First-principles data

| Compound | Symmetry | System | Method | Result |
|---|---|---|---|---|
| Sr$_{2}$CuO$_{2}$Br | R$\bar{3}$m | Ce-on-Sr substitution | r2SCAN with HSE06 band edges | photoluminescence linewidth at 300 K for recombination of a conduction-band electron with the defect in charge state +2 0.50 eV |
| Sr$_{4}$Cu$_{3}$Mn$_{2}$O$_{4}$S$_{4}$(011) slab | Ibam | S-terminated, with Sr and Cu$_{2}$O$_{2}$ beneath | r2SCAN meta-GGA | workfunction 3.49 eV |
| cubic In$_{2}$O$_{3}$ | - | Hf-on-In substitution next to the O vacancy | r2SCAN meta-GGA | association energy for Hf$_{In}^{+1}$ + V$_{O}^{+2}$ ⇌ (Hf$_{In}$-V$_{O}$)$^{+3}$ (positive if bound) -1.01 eV; association energy for Hf$_{In}^{+1}$ + V$_{O}^{+1}$ ⇌ (Hf$_{In}$-V$_{O}$)$^{+2}$ (positive if bound) -0.80 eV |
| Sr6Ge5N2 | Pmmn | (010) surface, ending in Ge over Sr, Sr, Ge and N | r2SCAN meta-GGA | workfunction 3.11 eV |
| SrSnTeO$_{6}$ | P312 | Te vacancy | DD-RSH-CAM | (+4/+3) charge transition level above the VBM 1.12 eV; (+4/+3) charge transition level below the CBM 5.52 eV; (+3/+2) charge transition level above the VBM 1.75 eV; (+3/+2) charge transition level below the CBM 4.88 eV; (+2/+1) charge transition level above the VBM 3.88 eV; (+2/+1) charge transition level below the CBM 2.76 eV |
| HfTi2Pt4Sb4 | I-42m | (001) surface, ending in half a plane of Pt over HfSb2, from the bulk band edges | r2SCAN meta-GGA | IP 4.94 eV |
| MnNb$_{2}$Te$_{6}$(20$\bar{1}$) slab | C2/m | Te-terminated, with 2 Te beneath | r2SCAN+rVV10 | outward relaxation of surface Te atoms relative to the slab center -0.01 Å |
| ilmenite-type CuVO$_{3}$(10$\bar{1}$1) slab | R$\bar{3}$ | O-terminated, with Cu beneath, from the bulk band edges | HSE06 hybrid DFT | IP 6.08 eV |
| cubic perovskite BaZrO$_{3}$(110) slab | - | terminated by a half layer of O, with BaZrO beneath, from the bulk band edges | r2SCAN meta-GGA | EA 2.52 eV |
| cubic SrZrO$_{3}$(210) slab | - | ZrO$_{2}$-terminated, with SrO beneath, from the bulk band edges | HSE06 hybrid DFT | EA 1.21 eV |
| LaSc(PO$_{4}$)$_{2}$(10$\bar{1}$2) slab | P$\bar{3}$m1 | O-terminated, with PO$_{3}$ beneath | r2SCAN meta-GGA | surface energy σ 0.66 J/m^2 |
| Sc$_{3}$O(10$\bar{1}$0) slab | P6$_{3}$/mcm | Sc-terminated, with ScO beneath | r2SCAN meta-GGA | outward relaxation of surface Sc atoms relative to the slab center -0.05 Å |